First-principles data

- Co3Ge2 (Cmcm): DFT-r2SCAN ρλ product along the least favorable axis 31.5 ×10⁻¹⁶ Ω m², spin polarization of the current 44 %
- thallium(I) selenide (P-3m1): r2SCAN+rVV10 density of states at the Fermi energy 0.033 per eV per atom
- aluminum sulfide (C2/m): r2SCAN shifted to the HSE06 gap refractive index in the long-wavelength limit 2.34, high-frequency dielectric constant 5.48, n(589 nm) 2.43, long-wavelength refractive-index anisotropy 0.016, Δn at 589 nm 0.025, direct-transition absorption onset at α = 1 × 10⁴ cm⁻¹ 3.72 eV
- K3ThPa2O9 (P-3m1): DFT-r2SCAN DOS at EF with SOC 0.22 per eV per atom
- Hf3Zr2P2 (C2/m): DFT-r2SCAN DOS at EF with SOC 0.75 per eV per atom, cohesive energy with SOC 6.08 eV per atom
- YAgTeSe (P2_1): r2SCAN with spin–orbit coupling valence-band spin splitting Δv 7 meV, spin-splitting parameter α of the valence band 0.26 eV Å, conduction-band spin splitting 8 meV
- AgGa2Al (P3m1): DFT-r2SCAN Im ε_inter at ħω = 0.5 eV 162, Im ε_inter at ħω = 0.75 eV 127, Im ε_inter at ħω = 1 eV 58, Im ε_inter at ħω = 1.25 eV 47, Im ε_inter at ħω = 1.5 eV 32, Im ε_inter at ħω = 2 eV 19
- Ti2VZnC (P4/mmm): DFT-r2SCAN density of states at the Fermi energy 0.59 per eV per atom
- Cs2TlRuCl6 (Fm-3m): r2SCAN+rVV10 shifted to the HSE06 gap refractive index in the long-wavelength limit 1.96, high-frequency dielectric constant 3.84, n(589 nm) 2.10, direct-transition absorption onset at α = 1 × 10⁴ cm⁻¹ 2.22 eV, theoretical offset of the absorption onset above the band gap 0.14 eV, direct-transition absorption onset at α = 10 × 10⁴ cm⁻¹ 4.20 eV
- Ta2ZnAl (Amm2): DFT-r2SCAN DOS at EF with SOC 0.46 per eV per atom, cohesive energy with SOC 5.19 eV per atom
- RbCON4H (P-1): DFT-r2SCAN hole effective mass mh* at 22° from [100] 12 m₀, effective hole mass along a direction tilted 14° from the c axis 12 m₀, hole effective mass at 15° from [11−1] 22 m₀
- Cu4Zn5 (I4/mmm): DFT-r2SCAN Im ε_inter at ħω = 0.5 eV 31, Im ε_inter at ħω = 0.75 eV 8.9, Im ε_inter at ħω = 1 eV 4.0, Im ε_inter at ħω = 1.25 eV 1.7, Im ε_inter at ħω = 1.5 eV 1.4, Im ε_inter at ħω = 2 eV 13